Computed values

formula  symmetry  functional  remark  energy of mixing ΔE_mix (reference states: Ag6Cu and Au6Cu, both in space group Immm) [meV per atom]
orthorhombic AgAu5Cu  No. 44  r2SCAN  doubtful: the cell and its end members may not have kept one structure  -20.70
Ag4Au2Cu  Immm  PBEsol  doubtful: the cell and its end members may not have kept one structure  -26.12
orthorhombic Ag3Au3Cu  No. 44  PET-OMat-S (machine-learned potential)  doubtful: the cell and its end members may not have kept one structure  -50.02